Calculated properties

[MACE-MPA-0 (machine-learned potential)] YNi2Ga (P6_3/mmc): E_f = -0.56 eV atom⁻¹
[r2SCANh] Ba2CuSi2O7 (P-42_1m), Cl-for-O substitution (Cl_{O}) (site 1 of 3), site fraction 1/28 (remark: doubtful): calculated widest DOS gap near the Fermi level EF = 1.908 eV